Within SG4, La₂Al₂Pb₃Ge in P3m1 (+1.6% uniaxial strain along [11-20], other dimensions held) is found to have an electronic density of states near the Fermi level (within about 0.2 eV) of 0.548 states/eV per atom. Within r2SCAN, TbCuAs₂ in P4/nmm (+1.5% biaxial strain in the (001) plane) is found to have an electronic density of states near the Fermi level (within about 0.2 eV) of 1.231 states/eV per atom, a spin polarization near the Fermi level of -76.64 %, a highest spin moment of any atom of 5.987 Bohr magnetons, a strain energy of 4.432 meV atom⁻¹ and an average in-plane stress (σxx + σyy)/2 (tensile > 0) of 2.496 GPa. Within HSE06, face-centered cubic metallic silver (+1.5% biaxial strain in the (110) plane, other dimensions held) is found to have an electronic density of states near the Fermi level (within about 0.2 eV) of 0.243 states/eV per atom, an average Fermi velocity of 15.94 10⁵ m/s, a strain energy of 3.867 meV atom⁻¹ and an average in-plane stress (σxx + σyy)/2 (tensile > 0) of 2.363 GPa. TaWMo₄CuIr in Pmm2 (+1% biaxial strain in the (010) plane) was studied in HSE06 (remark: doubtful: the average over energy may be far from the value at the Fermi level itself, and can even change the other way), where its electronic density of states near the Fermi level (within about 0.2 eV) equals 0.679 states/eV per atom. Within OFR2, Pd₅PbAs in P4/mmm (-1.6% biaxial strain in the (001) plane) (remark: doubtful) is found to have an electronic density of states near the Fermi level (within about 0.2 eV) of 0.373 states/eV per atom. Within PBEsol, TiMnIr in Imma (on the lattice of ZrMnIr) is found to have an electronic density of states near the Fermi level (within about 0.2 eV) of 1.298 states/eV per atom and a highest spin moment of any atom of 2.422 Bohr magnetons. Within HSE06, Ir₇Pd₂ in P3̄1m is found to have an electronic density of states near the Fermi level (within about 0.2 eV) of 0.830 states/eV per atom. Within PBEsol, MgCdSn2O4 in Cmmm (on the lattice of MgCdZn2O4) is found to have an electronic density of states near the Fermi level (within about 0.2 eV) of 0.257 states/eV per atom. Within PBEsol, Ti₂CuAl₂ in R3m is found to have an electronic density of states near the Fermi level (within about 0.2 eV) of 0.790 states/eV per atom. Within LDA, Pb₂CrWO₆ in Fm3̄m (+1.6% uniaxial strain along [110]) is found to have an electronic density of states near the Fermi level (within about 0.2 eV) of 0.203 states/eV per atom, a spin polarization near the Fermi level of -88.66 % and a highest spin moment of any atom of 2.199 Bohr magnetons. Within HSE06, Cr6O in P-31m is found to have an electronic density of states near the Fermi level (within about 0.2 eV) of 0.370 states/eV per atom. CoPt₄ in I4/mmm (+0.8% biaxial strain in the (001) plane) was studied in PBEsol, where its electronic density of states near the Fermi level (within about 0.2 eV) equals 1.412 states/eV per atom, its spin polarization near the Fermi level equals -9.46 %, its highest spin moment of any atom equals 1.920 Bohr magnetons, its M_orb for the most magnetic atomic species equals 0.062 Bohr magnetons and its average in-plane stress (σxx + σyy)/2 (tensile > 0) equals 2.674 GPa.